Calculated properties

DFT (PBEsol) run on MgHgZn3Se5 [No. 160] (remark: without LO-TO splitting) finished: highest phonon wavenumber at q = 0 (without LO–TO splitting) = 313 1/cm
PET-MAD-S 1.6 (machine-learned potential) run on Ta4W2Mo3 [P-3m1] finished: frequency of the lowest Γ-point optical mode (negative values denote imaginary frequencies) = 79.71 1/cm
r2SCAN+SOC run on BaZrAs2 [No. 194] finished: computed bandgap = 0.00 eV
DFT (r2SCAN) run on BaMgAsBr [No. 129], ε_biax = +2% in the (110) plane, all other strains zero finished: mean nearest-neighbor separation = 2.991 Å, minimum distance from Br to its nearest neighbors = 3.220 Å, maximum first-shell Br–neighbour separation r_max = 3.440 Å
hybrid DFT (HSE06) run on ScGeNO2 [Imma] finished: enthalpy of formation = -1.73 eV atom⁻¹
DFT (PBEsol) run on In5GaP6 [No. 21] (remark: without LO-TO splitting) finished: highest phonon wavenumber at q = 0 (without LO–TO splitting) = 343 1/cm
DFT (r2SCAN) run on TaRh2Al [No. 225] finished: density of states within about 0.2 eV of the Fermi energy = 1.002 states/eV per atom, average band velocity magnitude at E_F = 2.617 10⁵ m/s
MS-B86bl run on CoGe [No. 62], ε_biax = -3% in the (010) plane finished: density of states within about 0.2 eV of the Fermi energy = 0.755 states/eV per atom
HSE06+BSE run on Li2CN2 [R-3m] finished: exciton binding energy (lowest direct state) = 1.351 eV, refractive index n at 589 nm with electron-hole interaction = 1.881
hybrid DFT (HSE06) run on Ti3Mo2 [No. 166], ε_biax = +1% in the (0001) plane finished: density of states within about 0.2 eV of the Fermi energy = 0.727 states/eV per atom, strain energy = 3.808 meV atom⁻¹, avg. in-plane stress (+ = tension) = 3.325 GPa
DFT (PBEsol) run on Mg5NbO6 [No. 12] (remark: without LO-TO splitting) finished: highest phonon wavenumber at q = 0 (without LO–TO splitting) = 563 1/cm
DFT (PBEsol) run on RhPt3 [No. 221] finished: density of states within about 0.2 eV of the Fermi energy = 1.794 states/eV per atom
DFT (PBEsol) run on thortveitite-type Sc2Ge2O7 [C2/m], +1.5% biaxial strain in the (100) plane finished: computed smallest direct gap = 4.301 eV
r2SCAN+D4 run on ordered InP0.875As0.125 [No. 156] finished: enthalpy of formation = -0.36 eV atom⁻¹
DFT (r2SCAN) run on Si2CN4 [No. 41], +2.4% uniaxial strain parallel to [100] finished: computed bandgap = 4.89 eV
DFT (LDA) run on YGaF6 [No. 225] finished: average electron effective mass = 0.59 m0